DFT results

formula  space group  case  method  result
WMo2Se2Te4  P-6m2  -4.5% biaxial strain in the (0001) plane  rVV10  strain energy Es 54.82 meV/atom; avg. in-plane stress (+ = tension) -8.305 GPa
GaSb₃Se₄Te₂  R3m, no. 160  biaxially strained by +1.6% in the (0001) plane  BEEF-vdW  strain energy Es 3.375 meV/atom; avg. in-plane stress (+ = tension) 1.087 GPa
RbBa2TaO5  Immm  -1.6% biaxial strain in the (010) plane  PBEsol  strain energy Es 5.968 meV/atom; avg. in-plane stress (+ = tension) -3.489 GPa
CdCu₂Se₄Si  Pmn2₁, no. 31  +2.25% shear deformation between [100] and [001]  PBEsol  strain energy Es 0.768 meV/atom; shear stress component 0.499 GPa